Nb₄Ta₃ [I4/mmm, no. 139], (110)-oriented surface, d_slab = 11.6 Å | GGA-PBEsol | work function 4.71 eV
Ag₂W₅ [C2/m, no. 12], (110)-oriented surface, d_slab = 4.4 Å | r²SCAN | work function 4.39 eV